DFT results

## single CuInP2S6-type layer of CuInP2Se6, biaxial strain ε = +1%, uniform polarization switching, fixed cell
HSE06 on r²SCAN+rVV10 geometries results
remark: not checked against measurements; not at this method's own saddle
barrier to ferroelectric switching: 137.44 meV per 10-atom cell